{"compound": "polar orthorhombic (Pca21) Hf0.5Zr0.5O2", "system": "(011) film at 0% biaxial strain, one quasi-random Hf16Zr16O64 cell, uniform polarization reversal with the polar and spacer layers swapping roles", "method": "DFT-LDA", "remark": "the same calculation in r2SCAN+rVV10 missed its lab check; real films switch at far lower fields", "E_c,int from the path's maximum slope, forward direction [MV/cm]": 14.5, "E_c,int from the path's maximum slope, backward direction [MV/cm]": 14.5}